Computed values

When orthorhombic RbPbI2Br (space group Pmmm, no. 47) (at 2 GPa) is calculated with DFT-LDA, the directionally averaged hole effective mass (harmonic mean) is 0.264 m_0.
When double perovskite Sr2MgWO6 (space group I4/m, no. 87) is calculated with DFT-LDA (remark: doubtful), the directionally averaged hole effective mass (harmonic mean) is 1.912 m_0.
We ran DFT-LDA on SnO (space group Cmc21) (remark: doubtful: it relaxed to a cell whose proportions differ from the given one's by over 8%) and found that its directionally averaged hole effective mass (harmonic mean) is 0.748 m_0.
We ran r²SCAN on orthorhombic ordered Sn0.5Si0.5O2 (space group Cmmm, no. 65) (applied [001]–[010] shear of +6.75%) and found that its directionally averaged hole effective mass (harmonic mean) is 1.360 m_0, its strain energy Es is 11.95 meV per atom and its τ_shear is 5.760 GPa.